DFT results

Formula & Space group & System & Functional & Remark & Surface energy [J/m^2] \\
\hline
Sr5S4Se & C2/m & (100) surface, 12.3 Å film & DFT-PBEsol & - & 1.18 \\
Nb8Fe & Fmmm & (010) surface, 9.7 Å film & MEAM (force field) & - & 2.53 \\
CuAlSeTe (010) surface & Cc, no. 9 & 4.1 Å thick & HISS & doubtful: it includes the strain energy of another functional's geometry & 0.35 \\
Au₂CuSn₄ (001) surface & C2/m, no. 12 & 17.6 Å thick & r²SCAN+D3(BJ)-ATM & doubtful: it includes the strain energy of another functional's geometry & 0.72 \\
iron platinum (FePt) & C2/m, no. 12 & (100) surface, 8.6 Å thick & DFT-r2SCAN & - & 1.86 \\
NaBTiO₄ (100) surface & I4̄, no. 82 & 7.4 Å thick & DFT-PBEsol & - & 1.80 \\
YZrSe₃ (010) surface & P2₁/m, no. 11 & 3.8 Å thick & DFT-PBEsol & - & 0.53 \\
ZrNi₂Si (101̄0) surface & P6₃/mmc, no. 194 & 10.2 Å thick & BEEF-vdW & doubtful: it includes the strain energy of another functional's geometry & 2.49 \\
RhPtNi₂ (100) surface & I4̄m2, no. 119 & 3.6 Å thick & PBEsol+SOC & doubtful: it includes the strain energy of another functional's geometry & 2.49 \\
K2PdNiH6 & P-3m1 & (11-20) surface, 5.6 Å film & GAM & doubtful: it includes the strain energy of another functional's geometry & 0.30 \\
CaLa₂Pd (110) surface & Pnma, no. 62 & 9.0 Å thick & DFT-r2SCAN & - & 0.96 \\
NiTaO4 & I41md & (110) surface, 9.3 Å film & DFT-PBEsol & - & 0.98 \\
Hf2FeCu & Fm-3m & (110) surface, 8.9 Å film & DFT-r2SCAN & - & 1.97 \\
PdAg₂ (001) surface & I4/mmm, no. 139 & 11.8 Å thick & EAM (force field) & - & 0.88 \\
Ru₃RhAl₄ (100) surface & I4/mmm, no. 139 & 8.4 Å thick & r²SCAN+D3(BJ) & - & 2.87 \\
CdZnS₂ (110) surface & Pmc2₁, no. 26 & 10.2 Å thick & DFT-PBEsol & - & 0.41 \\
Ga₂Al₃N₅ (001) surface & I4/mmm, no. 139 & 10.3 Å thick & WC & doubtful: it includes the strain energy of another functional's geometry & 1.51 \\
AgCuSn (110) surface & F4̄3m, no. 216 & 8.6 Å thick & PET-MAD-S 1.6 (machine-learned potential) & - & 0.92 \\
BaAl₂Ti₂O₈ (101̄1) surface & P3̄, no. 147 & 8.2 Å thick & rigid-ion Morse (force field) & - & 1.05 \\
Hf₅RhSb₂ (100) surface & I4/mcm, no. 140 & 10.9 Å thick & SOGGA & doubtful: it includes the strain energy of another functional's geometry & 1.58 \\
CsF₂ (001) surface & I4/mmm, no. 139 & 7.1 Å thick & vdW-DF3-opt1 & doubtful: it includes the strain energy of another functional's geometry & 0.38 \\
V4WRu & Cmmm & (100) surface, 4.2 Å film & TM & doubtful: it includes the strain energy of another functional's geometry & 3.39 \\
Ba₄Zn₂In (0001) surface & R3̄m, no. 166 & 9.3 Å thick & HISS & doubtful: it includes the strain energy of another functional's geometry & 0.23 \\
Ti₃Pd₄In₂ (101̄0) surface & P3̄m1, no. 164 & 7.7 Å thick & DFT-r2SCAN & - & 1.54 \\